Q: What does r²SCAN give for a (10-11) film of Fe3AlGe (about 8 Å thick (on the ordered crystal's own axes)) (remark: doubtful)?
A: The work function is 4.66 eV.

Q: What does BEEF-vdW give for a thin film exposing the (010) face of La3RuSn intermetallic (film thickness ~7 Å, plane indexed on the ordered lattice)?
A: The work function is 2.53 eV.

Q: What does r²SCAN give for the (110) surface of TiRuRhZn (P4mm) (6.5 Å film)?
A: The work function is 4.69 eV.

Q: What does r²SCAN give for the (100) surface of Mo3CrC4 (Imm2) (7.1 Å film)?
A: The work function is 4.26 eV.

Task: estimate the sX-LDA result for a thin film exposing the (10-10) face of Mg5Cu intermetallic (~9 Å slab cut parallel to {11-20} of the hexagonal parent structure, with In occupying the outermost Mg sites) (remark: doubtful).
Answer: work function 4.20 eV

Q: What does GGA-PBEsol give for the (101) surface of tetragonal Ti3MoCu2 intermetallic (P4/mmm, No. 123) (11.8 Å thick)?
A: The work function is 4.14 eV.

Q: What does GGA-PBEsol give for the (100) surface of orthorhombic Ca2MgPd2 intermetallic (Immm, No. 71) (8.6 Å thick)?
A: The work function is 3.29 eV.

Q: What does r²SCAN+D3(BJ)-ATM give for the (100) surface of tetragonal CaPt2GaSi (calcium platinum gallium silicide) (P4/nmm, No. 129) (4.1 Å thick)?
A: The work function is 3.78 eV.

Task: estimate the HSE result for a (0001) film of Co2AlGe2 (about 9 Å thick (on the ordered crystal's own axes)) (remark: doubtful).
Answer: work function 4.81 eV

Q: What does r²SCAN give for the (010) surface of PdNiGeSi (Pmc21) (11.8 Å film)?
A: The work function is 4.27 eV.

Task: estimate the r²SCAN result for the (100) surface of tetragonal PdNiP (palladium nickel phosphide) (P4/nmm, No. 129) (3.6 Å thick).
Answer: work function 4.83 eV

Q: What does r²SCAN give for a thin film exposing the (0001) face of MoRu2 intermetallic (≈13 Å thick, Ru → Ni substitution at the outermost Ru sites)?
A: The work function is 4.19 eV.